formula, system, functional, remark, ⁷¹Ga quadrupole coupling constant (C_Q) [MHz], electric field gradient asymmetry parameter
low-density non-crystalline InGaZnO4 (mass density 4.75 g/cm³), "Ga atom (bonded to 4 O; 2.82 Å from the defect) at an O vacancy (charge +2; the missing O was bonded to 2 In and 1 Ga; nearest metals Ga at 2.0 Å, In at 2.4 Å, Zn at 2.8 Å, Ga at 2.8 Å and In at 2.8 Å)", r2SCAN meta-GGA, such values missed their lab check; a learned potential made the glass; includes a lasting rearrangement of the glass, 8.2, 0.71